Computed values

formula; space group; system; method; d_NN(V–Sb) at q = 0 [Å]; off-center displacement of V (charge state 0) [Å]; d_NN(V–Sb) at q = -1 [Å]; off-center displacement of V (charge state -1) [Å]
GaAlSb2; P-4m2; vanadium substitutional on Ga, ordered alloy; r2SCAN+rVV10; 2.67; 0.05; 2.68; 0.18